DFT results

We ran r2SCAN-L on an As-for-P substitution (As(P)) (6-fold site) in Mo2P3 (space group No. 187) (on 1 of 21 sublattice sites) and found that its DOS within ~0.4 eV of EF is 0.221 states/eV per atom.

When a neutral Te vacancy in BaIn2Te4 (space group P4/nbm) (28-atom cell) is calculated with PBEsol, the calculated largest gap near EF is 0.709 eV and the calculated HOMO-LUMO gap is 0.709 eV.